Calculations on Mo3TeS2Se3 [Cm] with r2SCAN+rVV10 yield a mean distance from S to its 3 nearest neighbours of 2.403 Å and a mean distance from Te to its 3 nearest neighbours of 2.716 Å.
Calculations on SnGe₃S₃Te [No. 6] with r2SCAN+rVV10 yield a mean distance from S to its 3 nearest neighbours of 2.482 Å.
Calculations on W₂Al₂S₅O₃ [No. 44] with r²SCAN yield a mean distance from S to its 3 nearest neighbours of 2.393 Å.
Calculations on Hf₂Zr₂S₅Te₃ [No. 6] with r2SCAN+D3(BJ) yield a mean distance from S to its 3 nearest neighbours of 2.553 Å.
Calculations on Rb₂YScS₄ [No. 10] with HSE06 yield a mean distance from S to its 3 nearest neighbours of 2.695 Å.
Calculations on In₄SeS₃ [No. 6] with r2SCAN+D3(BJ) yield a mean distance from S to its 3 nearest neighbours of 2.529 Å and a mean distance from Se to its 3 nearest neighbours of 2.624 Å.
Calculations on Hf₂ZrSnS₈ [No. 12] with r2SCAN+rVV10 yield a mean distance from S to its 3 nearest neighbours of 2.560 Å.
With r2SCAN+D3(BJ), we obtain for In3GaTe2S2 [Cm] a mean distance from S to its 3 nearest neighbours of 2.502 Å.
With r2SCAN+D3(BJ), we obtain for Sn₂TeSe₂S₄ [No. 5] a mean distance from S to its 3 nearest neighbours of 2.615 Å and a mean distance from Se to its 3 nearest neighbours of 2.730 Å.
Calculations on MgZnGeSe₂S₂ [No. 5] with PBEsol yield a mean distance from S to its 3 nearest neighbours of 2.353 Å and a mean distance from Se to its 3 nearest neighbours of 2.466 Å.
With r²SCAN, we obtain for MgIn2S2Te2 [C2] a mean distance from S to its 3 nearest neighbours of 2.502 Å.
With r²SCAN, we obtain for Ga4Se2Te3S [P1] a mean distance from S to its 3 nearest neighbours of 2.372 Å.
Calculations on Hf2TiSe4S2 [C2/m] with r2SCAN+D3(BJ) yield a mean distance from S to its 3 nearest neighbours of 2.491 Å and a mean distance from Se to its 3 nearest neighbours of 2.634 Å.
With r2SCAN+D3(BJ), we obtain for W₃MoS₄O₄ [No. 6] a mean distance from S to its 3 nearest neighbours of 2.399 Å and a mean distance from O to its 3 nearest neighbours of 2.049 Å.
With r2SCAN+D3(BJ), we obtain for Ga₆Se₅S [No. 8] a mean distance from S to its 3 nearest neighbours of 2.347 Å and a mean distance from Se to its 3 nearest neighbours of 2.455 Å.
Calculations on Pt₃TeS₂Se₃ [No. 8] with r2SCAN+rVV10 yield a mean distance from S to its 3 nearest neighbours of 2.424 Å.